Computed values

1. breaking of the Si-N bond by F⁻(aq) in silicon nitride modeled as the cluster Si(NH2)3-NH2, associative pathway, 6 additional explicit waters, etchant concentration 1 mol/L: ωB97M-V/C-PCM//B3LYP-D4 (remark: this method missed its lab check; ωB97M-V's Si-N barriers are far below those from measured etch rates) Gibbs free energy barrier at 25 °C (largest rise from the reactants or any preceding minimum) 60.2 kJ mol⁻¹, per-bond log10 TST rate (rate in s⁻¹) for 1 M etchant at T = 25 °C 2.2
2. the aqueous cleavage of the Si-O bond of SiF-O at a corner of the prism Si6O9, on the edge between its two triangles, whose other corners bear H (a cluster model of SiO2) by OH⁻, 3 further explicit waters, etchant at 1 mol/L, associative path: r2SCAN-D4/SMD//B3LYP-D4 (remark: this method missed its lab check) Gibbs free energy barrier at 25 °C (largest rise from the reactants or any preceding minimum) 44.1 kJ mol⁻¹, per-bond log10 TST rate (rate in s⁻¹) for 1 M etchant at T = 25 °C 5.1